Simulation summary

SrMg2Al in Cmcm by r²SCAN -> average QTAIM charge of Sr 1.26 e, average QTAIM charge of Mg 0.82 e, average QTAIM charge of Al -2.89 e
Cu1 La1 Mg1 in Pmma by r²SCAN -> average QTAIM charge of La 1.13 e, average QTAIM charge of Mg 0.86 e, average QTAIM charge of Cu -1.99 e
C2 Cu1 K2 O6 in Fdd2 by r2SCAN+U -> average QTAIM charge of K 0.88 e, average QTAIM charge of Cu 1.23 e, average QTAIM charge of C 2.35 e, average QTAIM charge of O -1.28 e
Cu1 Ga3 Mg3 in C2/m by r²SCAN -> average QTAIM charge of Mg 1.55 e, average QTAIM charge of Cu -0.96 e, average QTAIM charge of Ga -1.23 e
Mn1 Sc1 Se3 Tl1 in Cmcm by r2SCAN+rVV10 -> average QTAIM charge of Tl 0.61 e, average QTAIM charge of Mn 1.01 e, average QTAIM charge of Sc 1.79 e, average QTAIM charge of Se -1.14 e
Ag2 S6 Ta1 V2 in P-1 by r²SCAN -> average QTAIM charge of Ag 0.46 e, average QTAIM charge of Ta 2.19 e, average QTAIM charge of V 1.46 e, average QTAIM charge of S -1.01 e
Bi3 K5 Sn1 in P21/c by r2SCAN+rVV10 -> average QTAIM charge of K 0.73 e, average QTAIM charge of Sn 0.14 e, average QTAIM charge of Bi -1.27 e
Ir1 Sn1 Ti1 in F-43m by r²SCAN -> average QTAIM charge of Ti 1.50 e, average QTAIM charge of Ir -1.89 e, average QTAIM charge of Sn 0.38 e
C8H5Br3FNO in P-1 by r2SCAN+rVV10 -> average QTAIM charge of C 0.31 e, average QTAIM charge of H 0.16 e, average QTAIM charge of O -1.19 e, average QTAIM charge of N -1.33 e, average QTAIM charge of Br -0.02 e, average QTAIM charge of F -0.69 e
Ba1 Cu1 La1 S1 Te2 in Cmcm by r2SCAN+rVV10 -> average QTAIM charge of Ba 1.43 e, average QTAIM charge of La 1.75 e, average QTAIM charge of Cu 0.26 e, average QTAIM charge of Te -1.09 e, average QTAIM charge of S -1.25 e
Ag2 F6 Mg1 Ni1 in Fm-3m by r2SCAN+U -> average QTAIM charge of Ag 0.82 e, average QTAIM charge of Mg 1.79 e, average QTAIM charge of Ni 1.50 e, average QTAIM charge of F -0.82 e
Co6 Ga12 Sr1 in R-3m by r²SCAN -> average QTAIM charge of Sr 1.42 e, average QTAIM charge of Co -0.47 e, average QTAIM charge of Ga 0.12 e
B1 Bi3 Zr5 in P63/mcm by r²SCAN -> average QTAIM charge of Zr 1.21 e, average QTAIM charge of B -1.82 e, average QTAIM charge of Bi -1.42 e
Au1 O3 Y1 in P21/m by r²SCAN -> average QTAIM charge of Y 2.25 e, average QTAIM charge of Au 1.13 e, average QTAIM charge of O -1.13 e
Ag1 Pd9 Zr2 in P4/mmm by r²SCAN -> average QTAIM charge of Zr 1.82 e, average QTAIM charge of Pd -0.42 e, average QTAIM charge of Ag 0.10 e
Li2Ti2RhIrGa2 in P-4m2 by r²SCAN -> average QTAIM charge of Li 0.83 e, average QTAIM charge of Ti 1.34 e, average QTAIM charge of Rh -1.82 e, average QTAIM charge of Ir -2.21 e, average QTAIM charge of Ga -0.15 e